product complex of the gas-phase ligand exchange Ru(acac)2(CO)2 + BH3 → RuH(acac)(CO)2 + BH2OC(CH3)(CHC(CH3)(O)), singlet; acac: acetylacetonate / ωB97X-V / internuclear distance R(Ru–H) of the additional bond between the two reactant fragments 1.93 Å / order of the additional ruthenium-hydrogen bond between the two reacting species from Mayer analysis 0.18 / total Hirshfeld charge of the reactant 1 fragment 0.16 e